Formula & Symmetry & Functional & Remark & Total magnetic moment per atom [μ_B/atom] \\
\hline
In3GaTe4 & I-42m & r2SCAN & - & 0.00 \\
cubic MgCr$_{2}$Se$_{4}$ (magnesium chromium selenide) & Fd-3m, cubic & r2SCAN & - & 0.86 \\
monoclinic Ag$_{3}$FeV$_{2}$O$_{8}$ (silver iron vanadium oxide) & C2/c, monoclinic & r²SCAN+U & - & 0.00 \\
monoclinic In$_{2}$Sb$_{2}$C$_{4}$N$_{2}$H$_{16}$Se$_{7}$ & C2/c, monoclinic & r²SCAN+rVV10 & - & 0.00 \\
orthorhombic germanium telluride (GeTe) & Pnma, orthorhombic & r2SCAN & - & 0.00 \\
L10 NiCu & - & r2SCAN & - & 0.18 \\
tetragonal Ag2 Ge1 S4 Sr1 & I-42m, tetragonal & HSE06 & - & 0.00 \\
hexagonal Re$_{2}$C (rhenium carbide) & P6$_{3}$/mmc, hexagonal & rev-vdW-DF2 & - & 0.00 \\
orthorhombic Na-Au-Bi compound Na$_{2}$AuBi & Cmcm, orthorhombic & rev-vdW-DF2 & - & 0.00 \\
monoclinic Be2 Ge2 P1 Sb3 & C2, monoclinic & r2SCAN & - & 0.00 \\
KEuMo2O8 & P-1 & r2SCAN & the magnetic order is undecided & 0.50 \\
tetragonal Cr-Tc compound Cr$_{8}$Tc & I4/mmm, tetragonal & r2SCAN & - & 0.00 \\
tetragonal Ge4 O12 Ti3 Zr1 & I4mm, tetragonal & HSE06 & - & 0.00 \\
Au2O3 & Fdd2 & r2SCAN & - & 0.00 \\
tetragonal Ta-Mo-Fe compound Ta$_{6}$MoFe & I4/mmm, tetragonal & r2SCAN & - & 0.00 \\
CaAu2Al & Pnma & r2SCAN & - & 0.00 \\
orthorhombic HfZrSb (hafnium zirconium antimonide) & Pnma, orthorhombic & r2SCAN & - & 0.00 \\
Ba4As3 & I-43d & r²SCAN+rVV10 & - & 0.05 \\
trigonal Cs2 Ge3 In6 Te14 & P-3m1, trigonal & r2SCAN & - & 0.00 \\
Zn4Ta2O9 & P-3c1 & r2SCAN & - & 0.00 \\
tetragonal Sn$_{4}$S$_{5}$ (tin sulfide) & I4/m, tetragonal & r²SCAN+rVV10 & - & 0.00 \\
pyrochlore erbium stannate & - & r2SCAN & 4f moments left out & 0.00 \\
monoclinic Ti-Nb compound TiNb$_{5}$ & C2/m, monoclinic & r2SCAN & - & 0.00 \\
orthorhombic Ra$_{2}$Ta$_{2}$O$_{7}$ (radium tantalum oxide) & Cmcm, orthorhombic & r²SCANh & - & 0.00 \\